When ReNi7 (space group P-6m2) is calculated with RPA@r²SCAN, the formation energy is 0.08 eV/atom. When monoclinic ZrSnS₂Se₂ (space group No. 12) is calculated with rev-vdW-DF2, the formation energy is -0.90 eV/atom. We ran SCAN on monoclinic ordered In₀.₆Ga₀.₄Sb (space group No. 5) (remark: doubtful: it includes the strain energy of another functional's geometry) and found that its formation energy is -0.17 eV/atom. When monoclinic CuKRbAs (space group No. 11) is calculated with PET-OMat-S (machine-learned potential), the formation energy is -0.33 eV/atom. When cubic NbS₂ (niobium disulphide) (space group No. 205) is calculated with r²SCAN (remark: doubtful: it includes the strain energy of another functional's geometry), the formation energy is -0.80 eV/atom. Experiment gives NbS2 (phase not stated) a formation enthalpy of -356 kJ/mol (298.15 K). We ran PET-OMat-S+D3(BJ) (machine-learned potential) on Hg4MgSe4Te (space group Imm2) and found that its formation energy is -0.31 eV/atom. When rhombohedral Mg₂Hf₂C (space group No. 166) is calculated with DFT-LDA, the formation energy is -0.38 eV/atom. We ran MACE-MPA-0 (machine-learned potential) on Ti2FeIr2CoAl2 (space group P-4m2) and found that its formation energy is -0.78 eV/atom. When Sn4C2AsSe (space group P-6m2) is calculated with r²SCAN, the formation energy is 0.63 eV/atom. When trigonal VMnCsCl₆ (space group No. 149) is calculated with DFT-LDA (remark: doubtful: it includes the strain energy of another functional's geometry), the formation energy is -1.44 eV/atom. We ran DFT-LDA on Co2AlGa2 (space group P-3m1) and found that its formation energy is -0.41 eV/atom. When monoclinic PbSi₄O₉ (space group No. 5) is calculated with GGA-PBEsol, the formation energy is -2.58 eV/atom.